Simulation summary

[r2SCAN+rVV10] a free-standing (001) film of 5 cation layers cut from θ (C2/m) Al2O3, indexed on a 11.8 × 2.9 × 5.6 Å cell, bare (remark: not checked against measurements): layer-resolved ECoN, cation layer 1 from the higher-E_vac surface = 3.9, layer-resolved ECoN, cation layer 2 from the higher-E_vac surface = 4.8, layer-resolved ECoN, cation layer 3 from the higher-E_vac surface = 4.9, layer-resolved ECoN, cation layer 4 from the higher-E_vac surface = 4.4, layer-resolved ECoN, cation layer 5 from the higher-E_vac surface = 3.9
[r2SCAN+rVV10] H/Rh(111) with 16.1 H atoms nm⁻² adsorbed on the originally clean surface, 0.75 nm² surface cell (remark: r2SCAN+rVV10's magnetism here may be an artefact): pre-modification mean Bader charge of surface Rh that becomes bonded to 3 added H = -0.05 e, average Bader charge on surface Rh atoms with 3 added H, after surface modification = 0.13 e, mean Rh–Rh back-bond length before modification, for back bonds that stay intact, surface Rh bonded to 3 of the added H = 2.668 Å, mean bond distance from surface Rh carrying 3 added H to its back-bonded Rh neighbors, intact bonds, after modification = 2.683 Å
[hybrid DFT (HSE06)] monoclinic hafnium oxide [P2₁/c], copper replacing hafnium, spin state with total moment 2 μB for defect charge -1 and 1 μB for defect charge -2, metastable form of the defect at charge -2 (remark: the spin is unsure; the host also self-traps holes; such energies were too low in their lab check): photon energy of vertical emission on hole capture at charge -2, if radiative = 0.80 eV, vertical photoionization energy for hole emission from charge state -1 = 2.69 eV
[hybrid DFT (HSE06)] diamond cubic silicon, zinc on a lattice site complexed with carbon on a lattice site, total spin moment of 2 μB in the 0 charge state and 1 μB in the -1 charge state (remark: the spin is unsure): configuration coordinate displacement ΔQ for the 0/-1 transition = 1.47 amu^½ Å, maximum ionic displacement between the 0 and -1 charge states = 0.10 Å
[optB88-vdW//r2SCAN+rVV10] a-Si₃N₄ with 4.3 NH₂/nm² and 4.3 NH/nm², reaction EtSH → SEt* + H* (by S-H scission, opening one of the surface's Si-N bonds; EtSH = ethanethiol), 1.16 nm² supercell (remark: r2SCAN+rVV10 missed its lab check on barriers; its edge-sharing tetrahedra may be unusually reactive; one patch of a glass that a learned potential made; the slab has a lower form): Ea from the adsorbed state = 0.76 eV, transition-state energy referenced to the reactants at infinite separation = 0.02 eV
[HSE06 on r2SCAN geometries] amorphous In-Ga-Zn-O (In:Ga:Zn = 2:2:1), In atom (bonded to 5 O at 2.02 to 2.30 Å), pristine structure from quench run 3 (remark: such values missed their lab check, which had only other elements; a learned potential made the glass): indium-115 quadrupolar coupling C_Q = -259 MHz
[DFT (r2SCAN)] monoclinic P21/c Hf₀.₅Zr₀.₅O₂ with 3.12% Si substitution on the cation sublattice and 3.12% uncompensated vacancies on the O sublattice, zero stress, one Zr₁₆Hf₁₅SiO₆₂ special quasirandom structure (SQS) (remark: not checked against measurements): calculated bandgap energy (counting any defect levels) = 1.00 eV
[DFT-PBEsol] Ge(100)-(2×1):H,OH (one of each per dimer, OH at the same end of every dimer in a row), band of the rock of CH3 bonded to C (the 2nd highest in wavenumber of 3 such; 3 modes per cell) at the reacting site after the step O-H* + Hf(NEtMe)4 → O-Hf(NEtMe)3* + HNEtMe, cell area 1.3 nm² (remark: not checked against measurements; the product may have lower forms; rough, from few k-points): IIR per cell (in-plane, x + y) = 170 km/mol
[DFT (r2SCAN)] InGaZnO₄ in a low-density amorphous state at 4.75 g/cm³, Zn atom (neighbours O at 1.89, 1.94 and 2.16 Å; H at 1.82 Å; nearest metal Zn at 2.83 Å; 1.82 Å from the defect) at an O vacancy holding two H (charge 0; as two H on metals; the missing O was bonded to 1 In and 3 Zn; nearest metals Zn at 1.9 Å, In at 2.0 Å, Zn at 2.1 Å, Zn at 2.9 Å and Zn at 3.1 Å) (remark: not checked against measurements; a learned potential made the glass; with the core hole its sign may differ): Zn 1s BE shift (initial state only) vs. mean Zn BE of the defect-free film = 0.77 eV, Zn 1s BE shift (initial state only, same atom, defective minus pristine) = 0.55 eV
[RPBE//rev-vdW-DF2] step from cyclo[C(CCH₃)CHCH(O)CHCH]* and O* (initial state) to cyclo[C(CCH₂)CHCH(O)CHCH]* and OH* (final state) on the Ru(101̄1) facet (remark: not checked against measurements): energy of reaction with all species adsorbed separately = 0.47 eV
[r2SCAN+rVV10 with HSE06 band edges] hexagonal boron nitride, phosphorus replacing boron, dopant-favourable growth limit, (Δμ_P, Δμ_B) = (0, -1.77) eV with respect to the elements (remark: an unsure finite-size correction; not checked against measurements): defect formation energy of the +2 charge state for EF at the valence band edge = -0.95 eV
[CCSD(T)//ωB97X-D3(BJ)] electron-induced heterolytic dissociation SnCl₂(C₂H₄) → SnCl₂⁻ + C₂H₄⁺ in the gas phase (remark: not checked against measurements): thermochemical reaction threshold ΔE(0 K) = 9.19 eV
[HISS] oxygen vacancy in amorphous In–Ga–O (In:Ga = 2:1), sample #2 (180 atoms), Fermi level at the CBM, relative to ½O₂ (remark: a learned potential made the glass; not checked against measurements): site-minimum formation energy, charge +2 = 2.49 eV, site-minimum formation energy, charge 0 = 3.12 eV
[scalar-relativistic r2SCAN] isolated neutral Cl–Cs diatomic system, lowest electronic state located, positive if the negative end points away from Cs: electric dipole moment μ(r = 0.6 Å) = -0.54 D, electric dipole moment μ(r = 0.7 Å) = 1.61 D, electric dipole moment μ(r = 0.8 Å) = 2.75 D, electric dipole moment μ(r = 0.9 Å) = 0.79 D, electric dipole moment μ(r = 1 Å) = 0.43 D, electric dipole moment μ(r = 1.1 Å) = 0.31 D
[optB88-vdW//rev-vdW-DF2] the reaction CH3NC(CH3)NCH2* + O* → CH3NC(CH3)NCH* + OH* on Ir(111) (remark: not checked against measurements): energy of reaction with all species adsorbed separately = 0.44 eV
[DFT-PBEsol] B-doped wurtzite AlN with B on 4.17% of cation sites, zero stress, one Al₄₆B₂N₄₈ special quasirandom structure (SQS): √(C33^D/ρ) = 10.92 km s⁻¹
[DFT (r2SCAN)] boron interstitial at the coincident-site interface joining NiAl(110) to the Si-terminated 3C-SiC(111) face, areal solute density 1/1.16 nm⁻², commensurate 10:14 surface cells, θ = 10.9°, ε(SiC) = 1.4%, -0.6% (remark: not checked against measurements; an idealized interface, with no sites tried inside the SiC): segregation energy at the most stable site, relative to an interstitial site in bulk NiAl (negative = favourable) = -2.93 eV
[r2SCAN+rVV10//rev-vdW-DF2] PtSi (platinum silicide) [Pnma], (102) face, outer planes as cut: Si/Pt/Si2/Pt at depths of 0.0/0.1/0.4/0.7 Å, axes: 5.7 × 3.6 × 6.0 Å (remark: not checked against measurements): E_vac − EF = 4.91 eV [observed: PtSi (Pnma): work function = 5.4 eV (300 K)]
[DFT (r2SCAN)] non-crystalline In-Ga oxide of metal composition In:Ga = 3:1, O atom (bonded to 2 In and 2 Ga; 3.43 Å from the defect) at interstitial H (charge -1; as a hydroxyl; nearest metals In at 2.6 Å, In at 2.7 Å, In at 2.8 Å, In at 2.9 Å and In at 3.1 Å) (remark: not checked against measurements; a learned potential made the glass; it may ionize in a larger cell; metals trap two of the electrons, and in HSE06 such forms are almost never as stable as charge +1; without the cell's charged background, about 0.2 eV higher per unit of positive charge; with the core hole its sign may differ): O 1s BE shift (initial state only) vs. mean O BE of the defect-free film = 0.38 eV, O 1s BE shift (initial state only, same atom, defective minus pristine) = 0.16 eV
[r2SCAN+rVV10] α-PbO2-type TiO2 with 1 Ba for Ti and 2 F for O in 8 formula units, lowest arrangement found, stress-free (remark: this method missed its lab check; the rutile cell is partly reconstructed; the α-PbO2-type cell is partly reconstructed; these methods wrongly put other TiO2 phases below rutile; the α-PbO2-type cell's phonons weren't tested): total energy with respect to the rutile phase = -59.9 meV per formula unit
[LAK on r2SCAN geometries] amorphous In-Ga-Zn-O (In:Ga:Zn = 1:4:1), Zn atom (bonded to 4 O; 3.64 Å from the defect) at interstitial H (charge +1; as a hydroxyl; nearest metals Ga at 2.4 Å, Ga at 2.6 Å, In at 2.6 Å, Ga at 2.8 Å and Ga at 2.9 Å) (remark: such values missed their lab check; a learned potential made the glass; includes a lasting rearrangement of the glass): QCC C_Q for Zn-67 = 21.9 MHz
[optB88-vdW//r2SCAN+rVV10] amorphous SiO2 with 4.1 OH per nm², reaction O-H* + HfCl4 → O-HfCl3* + HCl at a full inhibitor layer of dichlorodimethylsilane (bound by SiMe2Cl2 + H* → SiC2H6Cl* + HCl; 2.8 per nm²), 1.45 nm² cell (remark: not checked against measurements; one patch of a glass that a learned potential made; the slab has a lower form): transition-state energy referenced to the reactants at infinite separation = 0.11 eV, Ea from the adsorbed state = 0.71 eV, transition-state destabilization by the inhibitor (positive if raised), inhibited minus uninhibited surface at their respective best sites = 0.80 eV, reaction energy to the adsorbed products, relative to the separated reactants = -0.27 eV, ΔE, separated reactants → separated products = 0.19 eV
[r2SCAN+rVV10] Cl-covered TiN(100) at a coverage of 1.4 Cl atoms/nm², starting from the clean surface, reaction 1/2 Cl2(g) → Cl(surface), 0.71 nm² surface cell (remark: not checked against measurements): ΔEr averaged over coverage from 0 to this value = -2.85 eV
[HSE06 + a hydrogenic model with r2SCAN's band mass] rutile SnO2 [P42/mnm], interstitial Al (remark: a lower state may be missing; the host's gap may be too narrow; this method missed its lab check): (3+/2+) level relative to the valence band maximum = 2.64 eV, (3+/2+) level's depth below the conduction band minimum = 0.22 eV, (2+/+) level relative to the valence band maximum = 2.76 eV, (2+/+) level's depth below the conduction band minimum = 0.10 eV, (+/0) level relative to the valence band maximum = 2.84 eV, (+/0) level's depth below the conduction band minimum = 0.03 eV
[B2GP-PLYP-D3(BJ)//ωB97X-D3(BJ)] the gas-phase dissociative electron attachment e⁻ + SiClI2 → SiI2⁻ + Cl (remark: not checked against measurements): thermochemical reaction threshold ΔE(0 K) = 1.21 eV
[hybrid DFT (HSE06)] HfZrO₄ (HZO) [Pc], vacancy on the zirconium sublattice complexed with tungsten replacing hafnium, atomically ordered alloy, global-minimum geometry for each charge state q (remark: the supercell may bias an open shell's anisotropy; not checked against measurements): lowest principal value of the elastic dipole tensor for q = -3, EF = E_VBM (positive = expansive) = 1.4 eV, intermediate principal component of the defect elastic dipole in charge state -3, Fermi energy at the valence-band maximum, positive for a defect that expands the host = 10.7 eV, highest elastic dipole principal value for the defect with charge -3, Fermi level at the top of the valence band (expansion positive) = 12.6 eV
[HSE06 (partly with r2SCAN force constants) + T-matrix and Boltzmann transport] zinc-blende GaP [F-43m], Ti on Ga's site, charge +1, no free-carrier scattering, 1e20 defects/cm³ (remark: the same calculation in r2SCAN missed its lab check on dopants that give free carriers; from a small supercell, whose images affect the defect strongly): mode-averaged phonon scattering rate at 0.5 THz due solely to defect-induced mass disorder = 0.00086 ns⁻¹, mode-averaged phonon scattering rate at 1 THz due solely to defect-induced mass disorder = 0.015 ns⁻¹, mode-averaged phonon scattering rate at 1.5 THz due solely to defect-induced mass disorder = 0.090 ns⁻¹, mode-averaged phonon scattering rate at 2 THz due solely to defect-induced mass disorder = 0.37 ns⁻¹, mode-averaged phonon scattering rate at 3 THz due solely to defect-induced mass disorder = 5.0 ns⁻¹
[ωB97M-V//ωB97X-D3(BJ)] gaseous InMe(OtBu)⁺, cation of: (tert-butoxo)(methyl)indium: spin multiplicity of the lowest electronic state = 1
[HSE06 on r2SCAN geometries] amorphous In-Ga-Zn-O (In:Ga:Zn = 3:1:2), O atom (bonded to 2 In, 1 Ga and 1 Zn; to 2 In and 1 Ga without the defect; 4.00 Å from the defect) at interstitial H (charge -1; as H on metal; nearest metals In at 1.8 Å, In at 2.1 Å, Zn at 2.6 Å, Ga at 3.1 Å and In at 3.2 Å) (remark: such values missed their lab check; a learned potential made the glass; usually not the lowest form at this charge): ¹⁷O quadrupolar coupling constant C_Q = 4.63 MHz
[r2SCAN+rVV10//rev-vdW-DF2] the reaction HBr* → Br* + H* on Mo(110) precovered with 8.0 N per nm², 1.12 nm² cell (remark: the same calculation in rev-vdW-DF2 missed its lab check on clean surfaces' barriers; the layer rearranges into a higher form than its reference, and a lower one may exist; the barrier may be far too high, as the top wasn't joined to the reactant; no saddle, as the path falls straight to the products): peak energy of the proposed reaction pathway with respect to the adsorbed reactant = 0.47 eV, maximum of the proposed path's energy profile (separately adsorbed products set to zero) = 1.92 eV
[DFT (r2SCAN)] monoclinic gallium oxide, carbon interstitial defect, charge state 0, 3-fold coordinated O site, C1 symmetry: C-O bond distance at the defect site = 1.255 Å, total magnetic moment (spin contribution) = 0 Bohr magnetons
[r2SCAN+rVV10] lone gallium atom on a free-standing one-layer 1H-MoS₂ membrane with a top-side S vacancy dimer, transition-state structure for through-plane migration across the sheet: height above the mid-plane of the sheet = 0.13 Å, atoms-in-molecules (AIM) charge on Ga = 0.32 e, site-projected moment of Ga (Hirshfeld scheme) = 0.04 Bohr magnetons, total spin moment M_tot = 1 Bohr magnetons, minimum Ga–S distance = 2.35 Å, minimum Ga–Mo distance = 2.41 Å